Calculated properties

Q: What does DFT (PBEsol) give for monoclinic Al₄PbV₇C₄ (Cm, No. 8) (dopants on mutually distant sites)?
A: The shortest Pb–Pb distance is 4.631 Å.

Q: What does DFT (r2SCAN) give for orthorhombic W₈PbTa₇ (Amm2, No. 38) (dopant pair: middle)?
A: The shortest Pb–Pb distance is 4.554 Å.